Simulation summary

We ran r²SCAN on Ca2Pd2Bi (Immm) and found that its mean Bader charge (Ca) is 1.39 e, its mean Bader charge (Pd) is -1.02 e and its mean Bader charge (Bi) is -0.74 e.